DFT results

When In2(CN2)3 in No. 167 is calculated with r2SCAN meta-GGA, the magnetization M is 0.0 μB per atom.

When intermetallic La3Cu2In3 in No. 63 is calculated with r²SCAN+rVV10, the magnetization M is 0.0 μB per atom.

When manganese aluminum chromium selenide (Mn2AlCr3Se8) in No. 166 is calculated with r²SCAN+rVV10, the magnetization M is 1.4 μB per atom.

When intermetallic Li2SmAu3 in No. 194 is calculated with r2SCAN meta-GGA (remark: 4f moments left out), the magnetization M is 0.0 μB per atom.

When scandium titanium nitride (ScTi3N4) in No. 12 is calculated with r2SCAN meta-GGA, the magnetization M is 0.0 μB per atom.

When BiGa15Te8Se32 in I-4 is calculated with r2SCAN meta-GGA, the magnetization M is 0.0 μB per atom.

When Cu16In8GaAl7Se16S16 in No. 1 is calculated with r²SCANh, the magnetization M is 0.0 μB per atom.

We ran r2SCAN meta-GGA on Zr2Fe3Al in P63/mmc and found that its magnetization M is 0.0 μB per atom.